Relaxed structures from a DFT study of one triplet O2 molecule in amorphous GeSe2

They can include metastable forms, forms that only their symmetry keeps from distorting, and reference structures, such as a clean host or a free molecule. Many lattices were held, and may come from another functional. Learned potentials proposed many of the starting structures, and made any amorphous part.

A cell of the film with one added O2 (34 Ge, 2 O and 68 Se atoms, net moment 2 μB), relaxed in r2SCAN+rVV10:
104
Lattice="14.2692 0.4928 0.2556 0.4714 14.204 0.0246 0.2429 0.0458 15.202" pbc="T T T"
Ge 5.231 4.342 0.256
Se 6.815 6.074 0.346
Se 3.058 5.236 0.376
Se 10.702 5.307 0.395
Se 5.484 10.059 0.741
Ge 3.219 8.991 0.815
Se 1.741 11.221 0.862
Se 9.399 11.475 0.894
Ge 3.533 13.046 0.932
Se 1.579 0.71 1.465
Se 12.23 9.166 1.66
Ge 10.627 13.381 1.665
Ge 7.996 2.456 1.815
Se 5.597 2.908 2.241
Se 8.887 7.89 2.213
Ge 10.137 9.881 2.469
Se 0.561 6.388 2.619
Se 8.271 0.305 2.704
Ge 4.988 10.582 2.942
Se 12.61 13.244 3.016
Se 8.845 4.219 3.176
Se 4.375 12.868 3.181
Se 3.268 9.021 3.347
Se 5.362 6.725 3.492
Ge 13.13 8.318 3.681
Ge 6.558 4.627 3.867
Ge 7.293 8.095 3.945
Se 3.124 4.446 4.276
Se 6.83 10.351 4.449
Se 10.046 10.8 4.646
Ge 0.982 5.292 4.695
Ge 12.253 11.585 4.714
Se 14.134 10.167 4.755
Se 11.103 1.342 5.077
Se 11.449 7.364 5.071
Se 0.988 13.564 5.325
Se 13.558 4.216 5.488
Se 6.268 3.361 5.867
Se 8.226 7.099 5.925
Ge 3.97 3.808 6.43
Se 4.345 11.892 6.401
Se 10.275 3.062 6.481
Se 0.723 6.772 6.534
Se 4.555 8.087 6.529
Ge 12.856 6.209 6.611
Ge 13.142 14.46 6.594
Se 2.446 2.039 6.735
Se 12.165 12.317 6.972
Ge 2.14 12.396 7.072
Ge 6.758 8.178 7.426
Se 5.553 0.576 7.511
Se 1.475 10.183 7.619
Ge 3.859 9.98 7.75
Se 7.345 10.447 7.919
Se 9.517 13.94 8.24
Se 4.066 5.225 8.336
Ge 10.334 1.731 8.45
Ge 3.452 0.915 8.551
Se 11.58 5.977 8.59
Se 12.652 1.241 8.707
Ge 12.715 9.877 8.765
Se 0.528 3.745 8.997
Se 2.284 13.517 9.171
Ge 7.114 0.56 9.293
Se 6.954 7.304 9.62
Se 10.428 9.785 9.708
Ge 2.694 4.098 9.934
Se 7.383 2.782 10.127
Ge 6.609 9.648 10.052
Se 4.271 10.117 10.079
Ge 13.306 5.788 10.257
Se 13.394 11.739 10.31
Se 9.722 2.85 10.435
Se 14.128 8.048 10.509
Se 6.401 13.127 10.548
Se 3.722 2.057 10.612
Ge 11.333 11.231 11.272
Se 2.818 5.531 11.813
Se 12.384 4.55 12.039
Se 10.097 13.136 12.035
Se 7.644 10.039 12.165
Se 8.896 5.658 12.269
Ge 7.846 12.427 12.302
Se 1.683 9.459 12.448
O 5.695 7.368 12.711
Se 10.168 7.636 12.744
Ge 13.832 8.944 12.757
Se 1.009 13.437 12.962
O 4.729 7.989 13.149
Se 4.347 11.353 13.069
Se 0.922 2.886 13.418
Se 11.868 10.097 13.374
Ge 3.028 3.934 13.6
Ge 11.902 6.256 13.631
Se 5.206 2.889 13.655
Ge 2.088 11.444 13.688
Ge 4.77 13.682 13.748
Se 13.975 7.179 14.314
Se 7.183 13.337 14.347
Ge 8.859 4.943 14.522
Ge 0.582 0.868 14.69
Se 8.528 2.584 14.665
Se 11.761 14.268 14.826
Se 12.538 1.953 15.412

A cell of the film with one added O2 (34 Ge, 2 O and 68 Se atoms, net moment 2 μB), relaxed in r2SCAN+rVV10:
104
Lattice="14.2692 0.4928 0.2556 0.4714 14.204 0.0246 0.2429 0.0458 15.202" pbc="T T T"
Se 6.635 6.133 0.31
Ge 5.102 4.348 0.413
Se 10.593 5.424 0.438
Se 2.937 5.288 0.51
Ge 3.232 9.09 0.836
Se 5.49 10.169 0.751
Se 1.734 11.302 0.87
Ge 3.473 13.17 0.896
Se 9.305 11.62 0.977
Se 1.466 0.778 1.445
Se 12.166 9.274 1.669
Ge 10.55 13.503 1.761
Ge 7.959 2.607 2.062
Se 8.812 8.035 2.229
Se 5.549 3.05 2.47
Ge 10.089 10.006 2.508
Se 0.504 6.485 2.63
Se 8.261 0.441 2.917
Ge 4.979 10.75 2.932
Se 12.597 13.287 2.997
Se 4.376 13.043 3.124
Se 8.796 4.455 3.296
Se 3.248 9.209 3.363
Se 5.311 6.926 3.529
Ge 13.067 8.408 3.681
Ge 6.509 4.859 3.976
Ge 7.248 8.277 3.976
Se 3.104 4.657 4.34
Se 6.801 10.537 4.467
Ge 0.934 5.425 4.724
Se 10.036 10.902 4.701
Ge 12.248 11.676 4.74
Se 14.099 10.228 4.769
Se 11.173 1.419 4.959
Se 11.396 7.441 5.07
Se 1.035 13.705 5.254
Se 13.535 4.326 5.524
Se 8.198 7.279 5.947
Se 6.245 3.683 6.023
Se 10.262 3.126 6.334
Se 4.304 11.98 6.326
Ge 3.917 4.042 6.511
Ge 13.193 14.588 6.518
Ge 12.813 6.319 6.629
Se 0.668 6.894 6.569
Se 4.516 8.206 6.551
Se 2.434 2.23 6.756
Se 12.261 12.441 6.983
Ge 2.128 12.537 7.026
Se 5.492 0.615 7.388
Ge 6.713 8.323 7.456
Se 1.426 10.34 7.597
Ge 3.807 10.117 7.737
Se 7.307 10.593 7.93
Se 9.586 14.025 8.219
Ge 10.38 1.855 8.322
Se 3.952 5.449 8.435
Ge 3.454 1.052 8.527
Se 12.695 1.403 8.617
Se 11.539 6.068 8.598
Ge 12.701 9.923 8.803
Ge 7.134 0.738 9.085
Se 0.513 3.82 9.099
Se 2.271 13.661 9.122
Se 7.43 3.113 9.319
Se 6.884 7.465 9.66
Se 10.403 9.832 9.708
Ge 2.686 4.205 10.035
Se 9.64 3.185 10.121
Ge 6.539 9.815 10.052
Se 4.215 10.332 10.064
Ge 13.242 5.852 10.286
Se 13.366 11.787 10.347
Se 6.436 13.399 10.518
Se 3.775 2.163 10.594
Se 14.094 8.097 10.553
Ge 11.297 11.269 11.289
Se 12.252 4.596 12.029
Se 2.927 5.558 11.977
Se 10.112 13.2 12.031
O 7.727 1.46 12.224
O 7.325 2.628 12.212
Se 7.574 10.204 12.153
Se 8.773 5.636 12.327
Ge 7.829 12.588 12.274
Se 1.629 9.47 12.533
Se 10.023 7.635 12.725
Ge 13.761 8.98 12.799
Se 0.906 13.478 12.961
Se 4.287 11.4 13.063
Se 0.79 2.957 13.428
Se 11.782 10.118 13.387
Ge 11.777 6.297 13.634
Ge 2.028 11.505 13.693
Ge 4.718 13.738 13.704
Ge 2.892 3.944 13.762
Se 4.922 2.688 14.023
Se 13.866 7.187 14.323
Se 7.113 13.395 14.356
Ge 8.739 4.992 14.614
Ge 0.454 0.926 14.679
Se 8.481 2.644 14.942
Se 11.638 14.337 14.887
Se 12.422 2.038 15.393

A cell of the film with one added O2 (34 Ge, 2 O and 68 Se atoms, net moment 2 μB), relaxed in r2SCAN+rVV10:
104
Lattice="14.7423 -0.069 0.022 -0.0664 14.4732 -0.4924 0.0221 -0.4959 14.7514" pbc="T T T"
Se 14.628 9.929 -0.252
Se 4.903 13.548 -0.081
Se 5.59 2.896 0.21
O 11.145 9.187 0.273
Se 2.609 5.578 0.364
Se 10.63 1.813 0.726
Se 6.275 6.348 0.66
Se 3.679 9.702 0.735
Ge 6.873 12.618 0.816
Se 2.31 1.706 1.095
Se 10.146 5.88 1.163
Ge 1.501 10.401 1.424
Ge 4.607 1.156 1.522
Ge 4.28 6.157 1.948
Ge 10.333 3.722 2.129
Ge 7.99 5.726 2.199
Se 6.316 10.795 2.249
Se 1.929 12.633 2.178
Se 8.332 13.82 2.255
Se 13.029 11.519 2.649
Ge 3.453 8.353 2.687
Se 8.144 3.538 3.084
Se 1.123 8.713 3.068
Se 9.895 10.332 3.287
Ge 14.646 13.078 3.344
Se 13.927 0.794 3.417
Se 12.271 3.761 3.506
Ge 8.05 11.786 3.485
Se 5.2 1.262 3.759
Se 4.717 4.784 3.808
Se 7.925 7.478 3.751
Se 11.853 7.663 4.365
Ge 11.428 11.737 4.38
Ge 2.97 0.536 4.536
Se 4.705 8.869 4.654
Se 10.705 14.003 4.701
Ge 11.878 5.431 5.143
Ge 4.846 6.591 5.37
Ge 14.673 1.114 5.684
Se 1.853 2.503 5.727
Se 7.409 11.936 5.745
Se 0.21 13.32 5.664
Ge 8.47 6.703 5.906
Se 3.833 13.747 5.938
Ge 8.862 13.727 6.224
Se 13.95 5.442 6.298
Se 7.618 1.249 6.377
Se 9.938 4.88 6.395
Ge 11.291 8.715 6.445
Se 12.155 10.925 6.498
Se 2.918 6.093 6.611
Se 8.986 8.783 6.882
Se 6.476 6.026 6.998
Se 12.956 1.744 7.21
Ge 5.541 0.534 7.503
Ge 13.742 3.828 7.991
Se 12.411 8.053 8.444
Se 9.844 13.406 8.386
Se 4.497 2.531 8.475
Ge 3.292 7.401 8.54
Se 1.13 8.318 8.576
Se 5.04 9.034 8.604
Se 6.083 13.472 8.669
Se 1.256 3.743 8.757
Se 2.587 11.967 9.176
Se 8.353 2.416 9.311
Se 8.98 6.172 9.645
Se 12.185 4.107 9.745
Ge 11.351 6.309 9.664
Ge 8.124 0.114 9.879
Ge 4.01 10.408 10.262
Se 3.828 5.968 10.361
Se 8.893 9.922 10.596
Ge 1.681 5.058 10.732
Se 0.236 0.038 10.768
Ge 4.399 2.301 10.84
Ge 0.929 8.617 10.903
Se 14.024 10.263 11.036
Ge 2.183 13.471 10.979
Ge 9.37 7.75 11.4
Se 5.591 11.748 11.42
Ge 7.992 2.6 11.627
Se 11.673 0.945 11.782
Se 5.934 3.775 11.918
Se 0.193 6.531 11.88
Se 11.628 7.223 11.86
Se 2.948 9.179 11.995
Se 4.238 0.264 12.057
Se 2.341 3.019 12.052
Ge 7.225 10.287 12.246
Se 8.029 0.302 12.257
Ge 13.715 0.294 12.797
Se 6.213 8.239 12.835
Se 9.409 4.01 12.871
Ge -0.035 11.374 13.024
Se 2.015 12.559 13.149
Se 8.293 7.341 13.449
Ge 11.117 2.506 13.476
Se 13.086 3.837 13.696
Se 13.05 12.879 13.655
Se 8.436 11.483 13.868
O 11.264 9.65 14.266
Se 14.342 1.998 14.418
Ge 3.34 2.907 14.507

A cell of the film with one added O2 (34 Ge, 2 O and 68 Se atoms, net moment 2 μB), relaxed in r2SCAN+rVV10:
104
Lattice="14.7423 -0.069 0.022 -0.0664 14.4732 -0.4924 0.0221 -0.4959 14.7514" pbc="T T T"
Se 14.591 9.939 -0.261
Se 4.904 13.562 -0.069
Se 5.621 2.9 0.169
Se 2.701 5.636 0.221
Se 10.608 1.784 0.742
Se 6.309 6.361 0.651
Se 3.661 9.73 0.713
Ge 6.888 12.64 0.814
Se 2.335 1.756 1.063
Se 10.162 5.837 1.198
Ge 1.479 10.417 1.408
Ge 4.625 1.187 1.507
Ge 4.29 6.18 1.901
Ge 10.299 3.675 2.165
Ge 7.992 5.715 2.209
Se 6.33 10.804 2.231
Se 1.93 12.643 2.171
Se 8.343 13.829 2.266
Se 13.044 11.529 2.645
Ge 3.44 8.365 2.652
O 0.703 4.364 2.872
Se 1.112 8.723 3.044
Se 8.096 3.522 3.09
Se 9.914 10.327 3.252
Se 13.957 0.806 3.442
Ge 14.659 13.082 3.354
O 1.129 5.338 3.484
Ge 8.07 11.78 3.474
Se 12.194 3.675 3.592
Se 5.199 1.292 3.751
Se 4.691 4.791 3.76
Se 7.923 7.465 3.761
Se 11.815 7.611 4.379
Ge 11.438 11.724 4.371
Ge 2.983 0.524 4.535
Se 4.698 8.872 4.619
Se 10.732 13.994 4.695
Ge 11.824 5.389 5.189
Ge 4.81 6.592 5.331
Ge 14.687 1.095 5.72
Se 7.455 11.924 5.744
Se 0.216 13.297 5.676
Se 1.877 2.468 5.772
Ge 8.431 6.687 5.923
Se 3.887 13.714 5.903
Ge 8.892 13.729 6.221
Se 13.903 5.409 6.331
Se 7.642 1.246 6.37
Se 9.883 4.863 6.446
Ge 11.261 8.691 6.447
Se 12.146 10.895 6.489
Se 2.871 6.117 6.566
Se 8.957 8.769 6.892
Se 6.42 6.008 6.976
Se 12.969 1.702 7.26
Ge 5.566 0.519 7.487
Ge 13.715 3.804 8.03
Se 4.485 2.502 8.449
Se 9.88 13.437 8.386
Ge 3.271 7.407 8.504
Se 12.382 8.044 8.452
Se 1.108 8.321 8.559
Se 5.022 9.039 8.579
Se 6.113 13.47 8.663
Se 1.242 3.74 8.761
Se 2.589 11.972 9.169
Se 8.359 2.433 9.303
Se 8.958 6.182 9.694
Ge 11.331 6.308 9.692
Se 12.157 4.099 9.782
Ge 8.145 0.129 9.871
Se 3.827 5.969 10.316
Ge 4.006 10.404 10.254
Se 8.879 9.937 10.582
Ge 1.684 5.064 10.718
Se 0.213 0.019 10.767
Ge 4.405 2.292 10.815
Ge 0.921 8.619 10.887
Se 14.026 10.275 11.017
Ge 2.173 13.47 10.974
Ge 9.376 7.782 11.421
Se 5.579 11.748 11.421
Ge 7.992 2.616 11.619
Se 11.656 0.95 11.8
Se 5.926 3.785 11.887
Se 0.192 6.53 11.868
Se 11.631 7.248 11.876
Se 4.233 0.264 12.047
Se 2.343 3.011 12.024
Se 2.943 9.163 11.978
Se 8.023 0.318 12.248
Ge 7.235 10.316 12.252
Ge 13.704 0.297 12.8
Se 9.392 4.012 12.899
Se 6.25 8.277 12.91
Ge 14.702 11.31 13.034
Se 2.016 12.553 13.144
Ge 11.097 2.501 13.504
Se 8.353 7.416 13.502
Se 13.064 3.832 13.731
Se 13.052 12.882 13.661
Se 8.453 11.534 13.855
Se 14.337 1.994 14.425
Ge 3.377 2.928 14.45

A cell of the film with one added O2 (34 Ge, 2 O and 68 Se atoms, net moment 2 μB), relaxed in r2SCAN+rVV10:
104
Lattice="14.7423 -0.069 0.022 -0.0664 14.4732 -0.4924 0.0221 -0.4959 14.7514" pbc="T T T"
Se 14.583 9.935 -0.243
Se 4.883 13.523 -0.068
Se 5.596 2.858 0.187
Se 2.652 5.572 0.302
Se 6.333 6.287 0.617
Se 10.668 1.794 0.747
Se 3.671 9.733 0.706
Ge 6.877 12.626 0.814
Se 2.305 1.711 1.071
Se 10.19 5.846 1.181
Ge 1.479 10.368 1.431
Ge 4.592 1.141 1.512
Ge 4.326 6.133 1.888
Ge 10.369 3.693 2.161
Ge 8.022 5.687 2.19
Se 6.328 10.789 2.233
Se 1.939 12.574 2.273
Se 8.32 13.829 2.267
Ge 3.486 8.323 2.613
Se 13.052 11.499 2.696
Se 1.137 8.564 2.961
Se 8.169 3.506 3.094
Se 9.898 10.334 3.261
Se 13.932 0.781 3.408
Ge 14.648 13.073 3.399
Ge 8.052 11.783 3.482
Se 12.294 3.754 3.553
Se 7.94 7.439 3.741
Se 5.176 1.259 3.751
Se 4.704 4.768 3.768
Se 11.825 7.659 4.385
Ge 11.416 11.731 4.387
Ge 2.959 0.518 4.547
Se 4.735 8.845 4.583
Se 10.708 14.004 4.694
Ge 11.87 5.432 5.178
Ge 4.831 6.576 5.326
Ge 14.645 1.15 5.678
Se 1.851 2.505 5.714
Se 7.433 11.929 5.75
Se 0.153 13.379 5.722
O 1.141 10.362 5.823
Ge 8.45 6.663 5.906
Se 3.856 13.734 5.934
O 2.309 10.569 6.138
Ge 8.872 13.734 6.224
Se 13.938 5.493 6.333
Se 7.625 1.254 6.374
Se 9.933 4.86 6.426
Ge 11.248 8.711 6.46
Se 12.095 10.928 6.522
Se 2.884 6.128 6.561
Se 8.939 8.751 6.881
Se 6.441 5.986 6.969
Se 12.927 1.803 7.194
Ge 5.553 0.534 7.497
Ge 13.738 3.862 8.008
Se 9.864 13.436 8.386
Se 4.497 2.526 8.463
Ge 3.273 7.401 8.512
Se 12.363 8.084 8.474
Se 1.089 8.263 8.594
Se 5.008 9.049 8.563
Se 6.101 13.48 8.668
Se 1.253 3.745 8.754
Se 2.58 11.97 9.178
Se 8.358 2.437 9.318
Se 8.972 6.181 9.703
Ge 11.343 6.32 9.701
Se 12.194 4.125 9.777
Ge 8.136 0.132 9.877
Se 3.845 5.958 10.317
Ge 4.004 10.404 10.252
Se 8.888 9.935 10.588
Ge 1.698 5.061 10.721
Se 0.216 0.013 10.768
Ge 4.399 2.288 10.826
Ge 0.929 8.598 10.918
Se 14.04 10.261 11.03
Ge 2.17 13.463 10.987
Ge 9.388 7.783 11.431
Se 5.585 11.743 11.412
Ge 7.987 2.611 11.634
Se 11.656 0.956 11.79
Se 5.918 3.771 11.914
Se 0.221 6.512 11.912
Se 11.643 7.25 11.89
Se 2.339 3.006 12.026
Se 2.962 9.155 11.981
Se 4.229 0.256 12.054
Se 8.022 0.311 12.255
Ge 7.236 10.31 12.253
Ge 13.701 0.3 12.794
Se 9.386 4.007 12.915
Se 6.256 8.268 12.915
Ge 14.699 11.304 13.048
Se 2.018 12.535 13.154
Ge 11.108 2.507 13.497
Se 8.364 7.421 13.512
Se 13.075 3.843 13.699
Se 13.05 12.886 13.659
Se 8.448 11.53 13.858
Se 14.348 2.009 14.403
Ge 3.354 2.888 14.468

A cell of the film with one added O2 (34 Ge, 2 O and 68 Se atoms, net moment 2 μB), relaxed in r2SCAN+rVV10:
104
Lattice="14.7423 -0.069 0.022 -0.0664 14.4732 -0.4924 0.0221 -0.4959 14.7514" pbc="T T T"
Se 14.61 9.936 -0.239
Se 4.926 13.554 -0.086
Se 5.59 2.903 0.193
Se 2.605 5.584 0.364
Se 10.624 1.793 0.732
Se 6.271 6.356 0.676
Se 3.672 9.699 0.731
Ge 6.9 12.623 0.808
O 13.298 7.149 1.045
Se 2.316 1.707 1.084
Se 10.127 5.851 1.167
Ge 1.503 10.415 1.428
Ge 4.616 1.163 1.511
O 13.933 6.314 1.679
Ge 4.269 6.166 1.955
Ge 10.314 3.696 2.139
Ge 7.976 5.704 2.214
Se 6.343 10.786 2.225
Se 1.935 12.656 2.154
Se 8.351 13.815 2.262
Ge 3.466 8.373 2.701
Se 13.056 11.507 2.66
Se 8.122 3.511 3.09
Se 1.161 8.794 3.144
Se 9.923 10.319 3.261
Ge 14.664 13.079 3.348
Se 13.931 0.791 3.431
Se 12.239 3.72 3.533
Ge 8.075 11.768 3.472
Se 5.202 1.275 3.75
Se 4.707 4.787 3.81
Se 7.951 7.45 3.773
Se 11.845 7.635 4.378
Ge 11.443 11.722 4.38
Ge 2.971 0.545 4.525
Se 4.76 8.873 4.646
Se 10.725 13.989 4.703
Ge 11.863 5.403 5.161
Ge 4.852 6.594 5.369
Ge 14.682 1.107 5.698
Se 1.858 2.504 5.733
Se 7.438 11.912 5.735
Se 0.231 13.314 5.668
Ge 8.465 6.667 5.93
Se 3.847 13.74 5.912
Ge 8.874 13.716 6.218
Se 13.939 5.422 6.304
Se 7.629 1.236 6.366
Se 9.933 4.85 6.429
Ge 11.281 8.695 6.452
Se 12.147 10.905 6.503
Se 2.899 6.137 6.588
Se 8.977 8.759 6.889
Se 6.462 5.996 7.006
Se 12.97 1.725 7.237
Ge 5.547 0.526 7.486
Ge 13.743 3.818 8.007
Se 9.849 13.41 8.386
Se 4.491 2.519 8.46
Ge 3.285 7.419 8.531
Se 12.41 8.044 8.451
Se 1.121 8.331 8.581
Se 5.038 9.045 8.6
Se 6.087 13.465 8.654
Se 1.263 3.757 8.755
Se 2.591 11.971 9.175
Se 8.348 2.417 9.3
Se 8.988 6.159 9.667
Ge 11.359 6.308 9.689
Se 12.193 4.104 9.767
Ge 8.121 0.114 9.868
Se 3.83 5.977 10.342
Ge 4.016 10.415 10.264
Se 8.873 9.908 10.577
Ge 1.685 5.07 10.731
Se 0.222 0.026 10.77
Ge 4.393 2.301 10.827
Ge 0.929 8.626 10.909
Se 14.029 10.275 11.044
Ge 2.178 13.472 10.978
Ge 9.37 7.751 11.41
Se 5.597 11.754 11.423
Ge 7.981 2.602 11.616
Se 11.652 0.913 11.792
Se 5.924 3.781 11.9
Se 0.199 6.538 11.889
Se 11.627 7.236 11.883
Se 4.234 0.267 12.048
Se 2.338 3.025 12.045
Se 2.953 9.179 11.993
Se 8.011 0.305 12.246
Ge 7.235 10.298 12.25
Ge 13.706 0.286 12.802
Se 9.394 3.997 12.879
Se 6.229 8.261 12.886
Ge -0.027 11.379 13.036
Se 2.026 12.56 13.15
Ge 11.097 2.485 13.477
Se 8.318 7.364 13.475
Se 13.064 3.817 13.666
Se 13.064 12.881 13.679
Se 8.465 11.502 13.854
Se 14.336 1.999 14.408
Ge 3.339 2.914 14.499

A cell of the film with one added O2 (34 Ge, 2 O and 68 Se atoms, net moment 2 μB), relaxed in r2SCAN+rVV10:
104
Lattice="14.7423 -0.069 0.022 -0.0664 14.4732 -0.4924 0.0221 -0.4959 14.7514" pbc="T T T"
Se 14.598 9.991 -0.228
Se 4.912 13.603 -0.042
Se 5.611 2.944 0.222
Se 2.675 5.663 0.272
Se 6.288 6.408 0.693
Se 10.619 1.837 0.775
Se 3.662 9.761 0.752
Ge 6.888 12.672 0.846
Se 2.329 1.782 1.106
Se 10.149 5.894 1.229
Ge 1.486 10.469 1.441
Ge 4.621 1.219 1.549
Ge 4.269 6.215 1.944
Ge 10.299 3.731 2.192
Ge 7.98 5.76 2.242
Se 1.936 12.695 2.204
Se 6.323 10.847 2.276
Se 8.346 13.865 2.295
Ge 3.425 8.402 2.695
Se 13.051 11.575 2.674
O 0.754 4.35 2.962
Se 8.097 3.564 3.116
Se 1.1 8.785 3.083
Se 9.915 10.366 3.282
Ge 14.663 13.129 3.389
Se 13.959 0.853 3.481
O 1.076 5.396 3.515
Ge 8.071 11.82 3.51
Se 12.204 3.731 3.608
Se 5.2 1.319 3.791
Se 4.679 4.827 3.802
Se 7.921 7.506 3.799
Se 11.823 7.654 4.411
Ge 11.442 11.763 4.398
Ge 2.985 0.562 4.588
Se 4.69 8.905 4.658
Se 10.738 14.034 4.725
Ge 11.835 5.432 5.218
Ge 4.809 6.628 5.373
Se 0.22 13.338 5.711
Ge 14.687 1.136 5.76
Se 1.878 2.507 5.825
Se 7.465 11.965 5.782
Ge 8.437 6.72 5.956
Se 3.89 13.759 5.959
Ge 8.902 13.771 6.256
Se 7.65 1.288 6.406
Se 13.908 5.451 6.372
Se 9.89 4.894 6.467
Ge 11.268 8.731 6.479
Se 12.15 10.936 6.516
Se 2.878 6.149 6.618
Se 8.963 8.804 6.923
Se 6.426 6.046 7.012
Se 12.97 1.746 7.298
Ge 5.577 0.565 7.531
Ge 13.724 3.845 8.071
Se 9.896 13.484 8.418
Se 4.513 2.559 8.492
Se 12.388 8.089 8.486
Ge 3.277 7.446 8.552
Se 1.115 8.364 8.598
Se 5.028 9.078 8.621
Se 6.129 13.515 8.703
Se 1.251 3.787 8.802
Se 2.597 12.021 9.201
Se 8.373 2.479 9.345
Se 8.968 6.21 9.709
Ge 11.341 6.349 9.722
Se 12.172 4.143 9.826
Ge 8.161 0.175 9.907
Ge 4.009 10.451 10.288
Se 3.829 6.013 10.37
Se 8.871 9.968 10.61
Se 0.225 0.073 10.81
Ge 1.684 5.108 10.767
Ge 4.412 2.34 10.856
Ge 0.923 8.665 10.926
Se 14.031 10.325 11.048
Ge 2.184 13.517 11.009
Ge 9.366 7.809 11.442
Se 5.582 11.791 11.455
Ge 8 2.654 11.661
Se 11.679 1.01 11.837
Se 5.934 3.824 11.936
Se 0.191 6.579 11.911
Se 11.623 7.29 11.908
Se 2.945 9.214 12.014
Se 4.243 0.311 12.085
Se 2.346 3.052 12.066
Se 8.042 0.356 12.285
Ge 7.228 10.347 12.281
Ge 13.722 0.357 12.847
Se 9.398 4.058 12.933
Se 6.231 8.306 12.919
Ge -0.034 11.43 13.043
Se 2.028 12.595 13.176
Ge 11.109 2.556 13.54
Se 8.328 7.431 13.515
Se 13.07 12.941 13.704
Se 13.069 3.896 13.775
Se 8.451 11.55 13.891
Se 14.35 2.062 14.47
Ge 3.366 2.961 14.497

A cell of the film with one added O2 (34 Ge, 2 O and 68 Se atoms, net moment 2 μB), relaxed in r2SCAN+rVV10:
104
Lattice="14.7423 -0.069 0.022 -0.0664 14.4732 -0.4924 0.0221 -0.4959 14.7514" pbc="T T T"
Se 14.568 9.868 -0.261
Se 4.876 13.467 -0.095
Se 5.576 2.805 0.17
Se 2.625 5.506 0.305
Se 6.312 6.233 0.615
Se 10.645 1.724 0.736
Se 3.652 9.66 0.692
Ge 6.871 12.563 0.777
Se 2.29 1.641 1.059
Se 10.167 5.778 1.163
Ge 1.461 10.296 1.417
Ge 4.583 1.081 1.493
Ge 4.304 6.068 1.884
Ge 10.346 3.626 2.146
Ge 8.003 5.627 2.183
Se 6.318 10.726 2.196
Se 1.928 12.504 2.25
Se 8.312 13.765 2.235
Ge 3.469 8.259 2.605
Se 13.044 11.433 2.68
Se 1.119 8.501 2.954
Se 8.15 3.445 3.087
Se 9.887 10.273 3.238
Se 13.919 0.715 3.384
Ge 8.038 11.719 3.449
Ge 14.641 13.008 3.377
Se 12.279 3.69 3.528
Se 5.167 1.2 3.731
Se 7.933 7.382 3.73
Se 4.695 4.709 3.765
Se 11.819 7.601 4.36
Ge 11.405 11.669 4.366
Ge 2.945 0.463 4.52
Se 4.727 8.79 4.566
Se 10.689 13.939 4.676
Ge 11.861 5.372 5.149
Ge 4.822 6.523 5.318
Ge 14.637 1.089 5.651
Se 1.839 2.451 5.684
Se 7.405 11.863 5.714
Se 0.151 13.318 5.698
O 1.258 10.297 5.794
Ge 8.443 6.604 5.893
Se 3.832 13.678 5.909
O 2.404 10.558 6.149
Ge 8.847 13.662 6.201
Se 13.928 5.431 6.305
Se 7.605 1.186 6.355
Se 9.928 4.801 6.404
Ge 11.242 8.65 6.437
Se 2.87 6.08 6.545
Se 12.086 10.868 6.502
Se 8.934 8.695 6.86
Se 6.434 5.933 6.96
Se 12.917 1.742 7.166
Ge 5.528 0.473 7.476
Ge 13.727 3.801 7.98
Se 4.473 2.464 8.443
Se 9.832 13.354 8.364
Ge 3.259 7.347 8.5
Se 12.357 8.018 8.45
Se 1.076 8.211 8.579
Se 4.995 8.992 8.551
Se 6.071 13.413 8.643
Se 1.242 3.696 8.73
Se 2.557 11.914 9.16
Se 8.341 2.363 9.297
Se 8.959 6.105 9.668
Ge 11.331 6.256 9.673
Se 12.187 4.063 9.754
Ge 8.108 0.059 9.854
Ge 3.982 10.348 10.233
Se 3.827 5.902 10.304
Se 8.854 9.857 10.548
Ge 1.678 5.003 10.708
Se 0.194 -0.048 10.76
Ge 4.372 2.227 10.807
Ge 0.91 8.541 10.903
Se 14.015 10.199 11.019
Ge 2.15 13.402 10.973
Ge 9.361 7.709 11.397
Se 5.568 11.684 11.39
Ge 7.963 2.538 11.613
Se 11.635 0.882 11.782
Se 5.899 3.706 11.89
Se 0.2 6.455 11.897
Se 11.618 7.186 11.864
Se 4.208 0.197 12.038
Se 2.317 2.948 12.012
Se 2.943 9.1 11.965
Se 7.995 0.239 12.232
Ge 7.213 10.238 12.22
Ge 13.682 0.236 12.789
Se 9.359 3.933 12.899
Se 6.229 8.2 12.885
Ge 14.682 11.242 13.035
Se 2.002 12.471 13.138
Ge 11.083 2.436 13.484
Se 8.334 7.344 13.476
Se 13.046 3.779 13.683
Se 13.039 12.824 13.658
Se 8.436 11.457 13.819
Se 14.325 1.951 14.393
Ge 3.33 2.826 14.46
